First-principles data

According to r²SCAN, SrLaPt<sub>2</sub>P<sub>2</sub> (space group P6<sub>3</sub>/mmc) has a real part of the dielectric function at 633 nm of 2.2 and a dielectric loss factor ε″ at 633 nm wavelength of 7.4.

At the r²SCAN level, Rh5Ir (space group C2/m) shows a real part of the dielectric function at 633 nm of -38 and a dielectric loss factor ε″ at 633 nm wavelength of 36.

At the r²SCAN level, Sr<sub>6</sub>Zn<sub>5</sub>Al (space group Cmmm) shows a real part of the dielectric function at 633 nm of -7.3 and a dielectric loss factor ε″ at 633 nm wavelength of 13.

At the r²SCAN level, Hf<sub>2</sub>RhAl<sub>3</sub> (space group P6<sub>3</sub>/mmc) shows a real part of the dielectric function at 633 nm of 1.3 and a dielectric loss factor ε″ at 633 nm wavelength of 21.